C on As's site next to Ga on As's site in zinc-blende GaAs (F-43m) (charge +1, Cs symmetry) was studied in PBEsol at r2SCAN's lattice (remark: the structure may be metastable in r2SCAN; the ground state's spin is unsure), where its C–Ga separation averaged over 4 neighbours of the defect's carbon atom (64-site supercell, single-k-point sampling) equals 2.028 Å.